In2GaAlN4(010) surface (Cm), 5.0 Å thin film by BLYP → theoretical smallest direct gap 0.690 eV